First-principles data

When a-In-Sc-O with an In:Sc atomic ratio of 5:1 is calculated with DD-PBE0 (remark: a learned potential made the glass; not checked against measurements; larger cells give narrower gaps), the computed electronic band gap, tail states included is 3.09 eV.